crystal; system; functional; remark; result
bare WC(0001) with an outermost W layer; "MoCl5 adsorbed on a full inhibitor layer of (dimethylamino)trimethylsilane (bound by SiMe3(NMe2) → SiC4H12N* + CH3*; 1.1 per nm²), 0.88 nm² periodic slab, gas held at 10 Pa"; transition-state theory on r2SCAN+rVV10; "not checked against measurements; with estimated vibrations"; log10 of the equilibrium site occupancy (fraction of sites) by the intact molecule at 400 °C, neglecting reactions 0.0
a-SiO2 with a surface OH coverage of 4.1 per nm²; "bis(1-dimethylamino-2-propoxo)copper adsorbed on a full inhibitor layer of (dimethylamino)trimethylsilane (bound by SiMe3(NMe2) + H* → SiC3H9* + C2H7N; 2.8 per nm²), less one molecule per cell,, 1.45 nm² periodic slab, gas held at 10 Pa"; transition-state theory on rev-vdW-DF2//r2SCAN+rVV10; "not checked against measurements; one patch of a glass that a learned potential made; the slab has a lower form; with estimated vibrations"; log10 of the equilibrium site occupancy (fraction of sites) by the intact molecule at 250 °C, neglecting reactions -6.7
bare TiN(100) slab; "tris(cyclopentadienyl)lanthanum adsorbed on a full inhibitor layer of butanethiol (bound by BuSH → C4H9S* + ½ H2; 5.6 per nm²), less one molecule per cell,, 1.78 nm² periodic slab, gas held at 10 Pa"; transition-state theory on optB88-vdW//r2SCAN+rVV10; "not checked against measurements; the reference layer relaxed to a lower form; with estimated vibrations"; log10 of the equilibrium site occupancy (fraction of sites) by the intact molecule at 250 °C, neglecting reactions -3.1
bare Ru(0001) surface; "bis(ethylcyclopentadienyl)ruthenium adsorbed on a full inhibitor layer of benzoic acid (bound by PhCOOH → C7H5O2* + ½ H2; 1.9 per nm²), less one molecule per cell,, 1.57 nm² periodic slab, gas held at 10 Pa"; transition-state theory on rev-vdW-DF2//r2SCAN+rVV10; "not checked against measurements; the inhibitors move aside, over an unknown barrier; with estimated vibrations"; log10 of the equilibrium site occupancy (fraction of sites) by the intact molecule at 250 °C, neglecting reactions 0.0
bare Cu(100) surface; "tricarbonyl(trimethylenemethane)ruthenium adsorbed on a full inhibitor layer of butanethiol (bound by BuSH → C4H9S* + ½ H2; 5.9 per nm²), 1.01 nm² periodic slab, gas held at 10 Pa"; transition-state theory on rev-vdW-DF2//r2SCAN+rVV10; "not checked against measurements; with estimated vibrations"; log10 of the equilibrium site occupancy (fraction of sites) by the intact molecule at 250 °C, neglecting reactions -11.7
aminated m-HfO2(001) slab carrying bridge-bonded NH2 (3.8 nm⁻²) and bridge-bonded OH (3.8 nm⁻²); HfCl4 adsorbed, 1.06 nm² periodic slab, gas held at 10 Pa; transition-state theory on rev-vdW-DF2//r2SCAN+rVV10; "not checked against measurements; the slab has a lower form"; log10 of the equilibrium site occupancy (fraction of sites) by the intact molecule at 250 °C, neglecting reactions 0.0
bare Co(0001); "bis(ethylcyclopentadienyl)ruthenium adsorbed on a full inhibitor layer of trimethoxy(propyl)silane (bound by Si(nPr)(OMe)3 → SiC6H15O3* + ½ H2; 1.4 per nm²), 1.47 nm² cell, gas at 10 Pa"; transition-state theory on optB88-vdW//r2SCAN+rVV10; "not checked against measurements; the inhibitors move aside, over an unknown barrier; with estimated vibrations"; log10 of the equilibrium site occupancy (fraction of sites) by the intact molecule at 250 °C, neglecting reactions -4.1
amorphous WO3 with 4.1 OH per nm² (a model of tungsten's native oxide); tricarbonyl(1,3-cyclohexadiene)ruthenium adsorbed, 1.46 nm² cell, gas at 10 Pa; transition-state theory on r2SCAN+rVV10; "not checked against measurements; one patch of a glass that a learned potential made"; log10 of the equilibrium site occupancy (fraction of sites) by the intact molecule at 250 °C, neglecting reactions -7.1
Si(100)-(2×1) with one Si–NH2 and one Si–H per dimer and all Si–NH2 sites along the same edge of the row; RuO4 adsorbed, 1.18 nm² periodic slab, gas held at 10 Pa; transition-state theory on HSE06-D3(BJ)//r2SCAN+rVV10; "not checked against measurements; a lower, reacted state exists; an electron probably moves on adsorption; its electronic state is in doubt"; log10 of the equilibrium site occupancy (fraction of sites) by the intact molecule at 250 °C, neglecting reactions -5.3
OH-terminated hexagonal La2O3(0001) at a coverage of 10.0 OH nm⁻²; "MoCl5 adsorbed on a full inhibitor layer of aniline (bound by aniline + OH* → C6H6N* + H2O; 3.3 per nm²), less one molecule per cell,, 1.20 nm² periodic slab, gas held at 10 Pa"; transition-state theory on HSE06-D3(BJ)//r2SCAN+rVV10; "not checked against measurements; the adsorbed precursor is ionized, so this holds only at about one per cell; the slab has a lower form; the surface has many forms, and lower ones may exist; with estimated vibrations"; log10 of the equilibrium site occupancy (fraction of sites) by the intact molecule at 400 °C, neglecting reactions -0.2
bare W(110) surface; "tris(cyclopentadienyl)lanthanum adsorbed on a full inhibitor layer of aniline (bound by aniline → C6H6N* + ½ H2; 2.7 per nm²), 1.48 nm² periodic slab, gas held at 10 Pa"; transition-state theory on rev-vdW-DF2//r2SCAN+rVV10; "not checked against measurements; with estimated vibrations"; log10 of the equilibrium site occupancy (fraction of sites) by the intact molecule at 250 °C, neglecting reactions -4.5
Mo(110)-(2×1)-O (0.5 ML, threefold hollow sites); "tetrakis(dimethylamido)hafnium adsorbed on a full inhibitor layer of butanethiol (bound by BuSH → C4H9S* + ½ H2; 5.0 per nm²), less one molecule per cell,, 1.82 nm² periodic slab, gas held at 10 Pa"; transition-state theory on r2SCAN+rVV10; "not checked against measurements; the reference layer relaxed to a lower form; with estimated vibrations"; log10 of the equilibrium site occupancy (fraction of sites) by the intact molecule at 250 °C, neglecting reactions -9.2